Computed values

Within DFT-LDA, trigonal PtZrHfS6 (space group P3m1) (remark: without LO-TO splitting) is found to have a maximum zone-center phonon frequency (no LO-TO splitting) of 354 cm-1.
Within r²SCAN, orthorhombic Sn2Si5C (space group Cmm2) is found to have a unit-cell edge length a of 7.620 Å, a lattice constant b of 7.766 Å, a lattice constant c of 5.516 Å, a calculated density of 3.966 g/cm^3, a mean nearest-neighbour (NN) spacing of 2.215 Å and an average distance between each Si atom and its closest neighbour of 2.224 Å.
Within PET-MAD-S 1.6 (machine-learned potential), tetragonal Al2MgGeN4 (space group I-4) is found to have a cell volume per atom of 11 A^3/atom.
Within GGA-PBEsol, monoclinic In4YLa3S12 (space group Pm) is found to have a lowest q = 0 optical phonon frequency ν_opt (minus sign if imaginary) of 33.36 cm-1, a ⟨ε∞⟩ of 8.694 and a polarization-averaged long-wavelength refractive index of 2.949.
Within DD-RSH-CAM, rhombohedral AuRb2Cl (space group R-3m) is found to have a calculated energy gap of 4.2 eV.
Within r2SCAN+D3(BJ), hexagonal SnSSe (space group P63mc) is found to have a unit-cell edge length a of 3.743 Å, a lattice constant c of 12.14 Å, a calculated density of 5.179 g/cm^3 and a mean nearest-neighbour (NN) spacing of 2.627 Å.
TaHf2AlB8 (space group P6/mmm) was studied in r²SCAN, where its ab-plane electron-phonon resistivity at 300 K equals 12.47 μΩ·cm, its e-ph resistivity at 300 K (I ∥ c) equals 18.26 μΩ·cm, its electron-phonon coupling constant λ equals 0.351 and its electronic mean free path at T = 300 K equals 12.88 nm.
Within r²SCAN, cubic SnPtScLi (space group F-43m) (+3% biaxial strain in the (001) plane) is found to have a calculated density of 8.647 g/cm^3, a mean nearest-neighbour (NN) spacing of 2.838 Å, a shortest bond length from Sc to its first coordination sphere of 2.838 Å, a maximum distance from Sc to its first-shell neighbors of 2.838 Å and an out-of-plane strain ε⊥ for the (001) orientation of -2.978 %.